Calculated properties

Within PBE0@PBE, NaCl-type AgI(110) (t_film = 12.7 Å) is found to have an IP of 6.31 eV.